DFT results

Task: estimate the PET-MAD-S 1.6+D3(BJ) (machine-learned potential) result for InGaAlN3 (space group P3m1, No. 156) (-1.5% biaxial strain in the (0001) plane).
Answer: cell volume per atom 12.0 Å³ per atom